Simulation summary

Within SevenNet-l3i5 (machine-learned potential), the neutral N(i) defect in monoclinic Y3Sc5N8 (space group Cm) (32 atoms per supercell, pure elements as reference) is found to have a formation energy of 2.09 eV.

a tetragonal NbMo4Cr(110) slab (space group P4/mmm) (8.8 Å thick film) was studied in r²SCAN+rVV10, where its work function Φ equals 4.70 eV.

Within r²SCAN, the neutral V(Ti) defect (next to 6 Al, 2 Cu and 4 Ti) in orthorhombic Ti6CuAl5 (space group Cmmm) (36 atoms per supercell, pure elements as reference) is found to have a formation energy of 2.14 eV.

Within PET-MAD-S 1.6 (machine-learned potential), the neutral V(Si) defect (next to 6 Hf and 3 Ti) in trigonal HfTiSi (space group P31m) (27 atoms per supercell, pure elements as reference) is found to have a formation energy of 3.79 eV.

The Bi(S) defect (site 2 of 3) in monoclinic TiS3 (titanium trisulphide) (space group P2_1/m) (substitution level 1/24) was studied in r²SCAN+D3(BJ), where its total spin moment ms of the cell equals 1.075 μB and its maximum site-projected spin moment equals 0.227 μB.

Within HSE12+SOC, a 2D form of orthorhombic ZnSbI (space group Cmcm) (N = 2 layers) is found to have an ionization energy of 5.32 eV.

S substituting for P in InGa3PAs3 (space group P3m1) (1 in 4) was studied in PBEsol+D3 (remark: doubtful: it includes the strain energy of another functional's geometry), where its substitution energy E_sub equals -0.08 eV.

MgV2Ir3 (space group P4/mmm) was studied in PBEsol, where its C33 equals 284.1 GPa, its C44 equals 131.4 GPa, its Poisson's ratio (Voigt–Reuss–Hill average) equals 0.287, its longitudinal wave speed cL in a polycrystal equals 5.083 km/s, its polycrystalline transverse sound velocity equals 2.776 km/s and its θD from elastic constants equals 382.6 K.

Within HISS, Si substituting for C (next to 6 Cr) in TaCrGaC (space group P-3m1) (1 in 8) is found to have a degree of spin polarisation around EF of 13.15 %, a total spin moment ms of the cell of 24.12 μB and a maximum site-projected spin moment of 3.120 μB.

The In(Cu) defect in triclinic copper(II) tungstate (space group P-1) (substitution level 1/4) was studied in HISS (remark: not the ground state), where its theoretical energy gap between occupied and unoccupied states equals 1.717 eV, its total spin moment ms of the cell equals 2 μB and its maximum site-projected spin moment equals 0.830 μB.

Ta substituting for Ru in Ru2Al3 (space group I4/mmm) (1 in 10) was studied in r²SCAN+SOC (remark: doubtful: it includes the strain energy of another functional's geometry), where its substitution energy E_sub equals 1.90 eV.

Within r²SCAN, the Sc(Pt) defect (10-fold site) in orthorhombic Pt3Ge2 (space group Cmcm) (substitution level 1/18) is found to have a density of states N(E) averaged over approximately EF ± 0.4 eV of 0.353 states/eV per atom.

Within PBEsol, the P(O) defect (3-fold site) in monoclinic YSeO3F (space group P2_1/c) (substitution level 1/12) is found to have a total spin moment ms of the cell of 1 μB.

Within PBEsol, the neutral V(Fe) defect (site 2 of 2) in rhombohedral Fe3Co5 (space group R-3m) (32-atom host supercell, Fe-rich regime) is found to have a formation energy of 1.74 eV.

Within HSE06, rhombohedral NpRh3 (space group R-3m) is found to have a density of states N(E) averaged over approximately EF ± 0.4 eV of 0.715 states/eV per atom, a degree of spin polarisation around EF of 17.19 % and a maximum site-projected spin moment of 2.875 μB.

A slab model of the (001) surface of Li2CuSn2 (~10 Å thick, outermost Li replaced by Zn) was studied in HSE06, where its theoretical band gap equals 0.00 eV.

Ge substituting for Ga (site 1 of 8) in Ga8TeSe5S2 (space group Pm) (1 in 32) was studied in r²SCAN+D3(BJ) (remark: doubtful), where its substitution energy E_sub equals 1.99 eV.

A 2D form of rhombohedral In2ZrI6 (space group R-3) (N = 2 layers) was studied in r²SCAN+rVV10, where its cleavage energy equals 0.21 J/m^2.

Within HSE06, the neutral Ne(i) defect in tetragonal Cs2V5O13 (space group I4mm) (40 atoms per supercell) (remark: doubtful) is found to have a theoretical largest spacing between adjacent energy levels near the Fermi level of 2.208 eV.

Within BLYP, orthorhombic ordered BaSe0.5Te0.5 (space group Pmmn) (remark: doubtful: it includes the strain energy of another functional's geometry) is found to have a ΔHf of -2.03 eV per atom.

Co3Cu4 (space group R3m) was studied in WC, where its density of states N(E) averaged over approximately EF ± 0.4 eV equals 0.722 states/eV per atom, its degree of spin polarisation around EF equals -51.84 % and its maximum site-projected spin moment equals 1.576 μB.

Within HSE12, the Sc(Ta) defect (next to 3 Au, 1 Ta and 12 V) in trigonal Ta3V8Au (space group P3m1) (doped with 11.1% scandium) is found to have a density of states N(E) averaged over approximately EF ± 0.4 eV of 0.554 states/eV per atom.

The (001) surface of SrMgGe3 (space group Cmcm) (8.1 Å film) was studied in HSE06 (remark: doubtful: it includes the strain energy of another functional's geometry), where its E_surf equals 0.72 J/m^2.

Within HSE06, the neutral Te(Zn) defect in trigonal ordered Cd0.5Zn0.5Te (space group P3m1) (36 atoms per supercell, pure elements as reference) is found to have a formation energy of 2.81 eV.

Within LDA, KNa2Au3AsP (space group R3m) is found to have a ΔHf of -0.41 eV per atom.

Within EAM (force field), an orthorhombic Co4Ni3(110) slab (space group Immm) (10.0 Å thick film) is found to have an E_surf of 2.80 J/m^2.

Within rVV10, a 2D form of monoclinic PbMn2I6 (space group C2/m) (thickness 1 layer) is found to have a cleavage energy of 0.26 J/m^2.

The Pd(Al) defect in chalcopyrite silver aluminum disulfide (space group I-42d) (substitution level 1/8) was studied in LDA (remark: doubtful: the moment doesn't fit the electron count, so bands are partly filled on this k-mesh), where its total spin moment ms of the cell equals 1.598 μB and its maximum site-projected spin moment equals 0.510 μB.

YRu6P4 (space group P-6m2) was studied in r²SCAN, where its lattice constant a equals 6.902 Å and its unit-cell edge length c equals 3.715 Å.

a rhombohedral ordered Hg0.75Zn0.25Te(11-20) slab (space group R3m) (11.3 Å thick film) was studied in N12, where its theoretical min. direct gap equals 0.644 eV.

Within LDA, a slab model of the (101) surface of Pd2AgCu3 (thickness ≈ 8 Å, indexed as {310} in the underlying cubic cell) is found to have a theoretical band gap of 0.00 eV.

The neutral S(As) defect in triclinic Mo2AsS2 (space group P-1) (30 atoms per supercell) was studied in r²SCAN+D3(BJ)-ATM, where its density of states N(E) averaged over approximately EF ± 0.4 eV equals 0.304 states/eV per atom.